LDA run on NaNbCl6 [P21/c, #14], sheet, 2 layers thick finished: ionization potential = 7.77 eV
HSE06@PBE run on GeSiO4 [C2221, #20], (110) surface, slab thickness = 15.2 Å finished: ionization potential = 9.64 eV
PBE run on GeCrTe3, sheet finished: ionization potential = 4.97 eV
PBE run on BiTeI, point defect Si_Bi in a sheet, doped with 25% silicon, biaxially strained in-plane by +0.75% (remark: doubtful) finished: ionization potential = 5.15 eV
HSE06@PBE run on KMgSb [P4/nmm, #129], (100) surface, slab thickness = 19.4 Å finished: ionization potential = 3.99 eV
PBEsol run on YNbO4 [P21, #4], (100) surface, slab thickness = 10.2 Å finished: ionization potential = 6.82 eV
PBE+D3(BJ) run on LiOH, point defect Vac_Li (q = 0) in a sheet, 24 atoms/cell finished: ionization potential = 5.36 eV
PBEsol run on c-BP, (110) surface, slab thickness = 6.4 Å finished: ionization potential = 5.77 eV
PBEsol run on ZnSe, (110) surface, slab thickness = 8.0 Å finished: ionization potential = 5.70 eV; vs experimental value: ionisation energy = 6.82 eV ((110) face, photothreshold)
PBE run on BaGeF6 [R-3m, #166], (11-20) surface, slab thickness = 7.5 Å finished: ionization potential = 9.08 eV
PBEsol run on Pb3S2Se [P-3m1, #164], (10-10) surface, slab thickness = 14.6 Å finished: ionization potential = 4.75 eV
PBEsol+D3(BJ) run on 3C-SiC [F-43m], (110) surface, 7.7 Å film, hydrogen-capped finished: ionization potential = 5.10 eV